Ca₂Mn₂Si₄O₁₁(OH)₄·2H₂O (#5)
functional: r2SCAN+U
mean local plus induced spin moment per Mn atom: 4 μB

SrFe(TeO3)2 (C2/c)
functional: r2SCAN+U
mean local plus induced spin moment per Fe atom: 4 μB

NiTa₂Te₂O₁₀ (#2)
functional: r2SCAN+U
mean local plus induced spin moment per Ni atom: 2 μB

ZnIrNbO₆ (#102)
functional: r2SCAN
mean local plus induced spin moment per Ir atom: 1.8 μB

copper hydrogen selenite (#14)
functional: r2SCAN+U
mean local plus induced spin moment per Cu atom: 1 μB

hollandite KRu₄O₈
functional: r2SCAN
remark: With all its spins parallel, the crystal lies 65 meV per spin above this order in r2SCAN, which is far less than in the model. So its spins don't follow the model, and none of these values can be relied on
mean local plus induced spin moment per Ru atom: 1.29 μB

NaLi₂MnO₄ (#31)
functional: r2SCAN+U
mean local plus induced spin moment per Mn atom: 2 μB

Li₆NiCo(CO₃)₂(PO₄)₂ (#6)
functional: r2SCAN+U
mean local plus induced spin moment per Ni atom: 2 μB
mean local plus induced spin moment per Co atom: 3 μB